First-principles data

* rhombohedral ordered GaSe<sub>0.5</sub>S<sub>0.5</sub> [#160], R3m order with 50% unlike pairs: r²SCAN+D3(BJ) volume 23.1 Å^3/atom
* tetragonal Ag1 Ga5 Ru4 [#123]: SG4 volume 13.9 Å^3/atom